potassium iodate (space group R3c, No. 161) was studied in r2SCAN, where its electron DOS mass mde equals 1.2 m₀, its effective density of states at the conduction band edge at 300 K equals 3.2e+19 cm^-3, its E_CB2 − E_CB1 equals 0.00 eV, its mh* equals 1.2 m₀, its density of states effective mass of holes equals 1.1 m₀ and its effective density of states for holes at T = 300 K equals 2.9e+19 cm^-3.
Within r2SCAN+U, Cs2CrIF6 (space group I4/mmm, No. 139) is found to have an electron DOS mass mde of 2.3 m₀, an effective density of states at the conduction band edge at 300 K of 8.6e+19 cm^-3, an energy separation to the next conduction band of the same spin of 2.60 eV, a ΔE from CBM to opposite-spin CBM of 0.36 eV, a density of states effective mass of holes of 15 m₀ and an effective density of states for holes at T = 300 K of 1.4e+21 cm^-3.
Within r2SCAN+rVV10, C14H23NO2 (space group P-1) is found to have an electron DOS mass mde of 4.2 m₀, an effective density of states at the conduction band edge at 300 K of 2.2e+20 cm^-3, an E_CB2 − E_CB1 of 0.06 eV, a mh* of 5.4 m₀, a density of states effective mass of holes of 6.2 m₀ and an effective density of states for holes at T = 300 K of 3.8e+20 cm^-3.
CaHf15O31 (space group P1, No. 1) was studied in r2SCAN, where its electron DOS mass mde equals 3.3 m₀, its effective density of states at the conduction band edge at 300 K equals 1.5e+20 cm^-3, its E_CB2 − E_CB1 equals 0.83 eV, its mh* equals 3.8 m₀, its density of states effective mass of holes equals 5.4 m₀ and its effective density of states for holes at T = 300 K equals 3.1e+20 cm^-3.
Within r2SCAN+U, Li4FeSbO6 (space group C2, No. 5) is found to have an electron DOS mass mde of 17 m₀, an effective density of states at the conduction band edge at 300 K of 1.8e+21 cm^-3, an energy separation to the next conduction band of the same spin of 0.02 eV, a mh* of 5.6 m₀, a density of states effective mass of holes of 8.1 m₀ and an effective density of states for holes at T = 300 K of 5.8e+20 cm^-3.
Within r2SCAN+rVV10, C20H18B2N2O12 (space group P-1) is found to have an electron DOS mass mde of 6.1 m₀, an effective density of states at the conduction band edge at 300 K of 3.8e+20 cm^-3, an E_CB2 − E_CB1 of 0.52 eV, a mh* of 22 m₀, a density of states effective mass of holes of 15 m₀ and an effective density of states for holes at T = 300 K of 1.5e+21 cm^-3.
CsNpO4 (space group P4/mmm, No. 123) was studied in r2SCAN, where its electron DOS mass mde equals 16 m₀, its effective density of states at the conduction band edge at 300 K equals 1.6e+21 cm^-3, its E_CB2 − E_CB1 equals 0.00 eV, its mh* equals 2.2 m₀, its density of states effective mass of holes equals 2.3 m₀ and its effective density of states for holes at T = 300 K equals 9e+19 cm^-3.
Pb4SeS3 (space group Cmmm, No. 65) was studied in r2SCAN+rVV10, where its electron DOS mass mde equals 0.27 m₀, its effective density of states at the conduction band edge at 300 K equals 3.5e+18 cm^-3, its E_CB2 − E_CB1 equals 0.06 eV, its mh* equals 0.16 m₀, its density of states effective mass of holes equals 0.24 m₀ and its effective density of states for holes at T = 300 K equals 2.9e+18 cm^-3.
Within r2SCAN+rVV10, Rb2AsCl3F2 (space group P-1, No. 2) is found to have an electron DOS mass mde of 1.8 m₀, an effective density of states at the conduction band edge at 300 K of 6.2e+19 cm^-3, an E_CB2 − E_CB1 of 0.26 eV, a mh* of 4.2 m₀, a density of states effective mass of holes of 6.7 m₀ and an effective density of states for holes at T = 300 K of 4.4e+20 cm^-3.
Within r2SCAN+rVV10, Tl3Cr2O8 (space group R-3m, No. 166) is found to have an electron DOS mass mde of 6.6 m₀, an effective density of states at the conduction band edge at 300 K of 4.2e+20 cm^-3, an energy separation to the next conduction band of the same spin of 1.42 eV, a mh* of 6.2 m₀, a density of states effective mass of holes of 7.5 m₀ and an effective density of states for holes at T = 300 K of 5.1e+20 cm^-3.
CsCr(SO4)2 (space group P-3) was studied in r2SCAN+U, where its electron DOS mass mde equals 26 m₀, its effective density of states at the conduction band edge at 300 K equals 3.3e+21 cm^-3, its energy separation to the next conduction band of the same spin equals 0.00 eV, its ΔE from CBM to opposite-spin CBM equals 0.81 eV, its mh* equals 14 m₀ and its density of states effective mass of holes equals 13 m₀.
Nb2CoIrSn2 (space group Pm) was studied in r2SCAN, where its electron DOS mass mde equals 0.70 m₀, its effective density of states at the conduction band edge at 300 K equals 1.5e+19 cm^-3, its E_CB2 − E_CB1 equals 0.00 eV, its mh* equals 1.2 m₀, its density of states effective mass of holes equals 2.4 m₀ and its effective density of states for holes at T = 300 K equals 9.5e+19 cm^-3.